With r²SCAN, we obtain for Si segregated at the Σ7 (321)[-111] symmetric tilt grain boundary in fcc Cu (one solute atom per 0.96 nm²) (remark: this method missed its lab check) an E_seg,min (from a bulk Cu substitutional site, negative if bound) of -0.39 eV.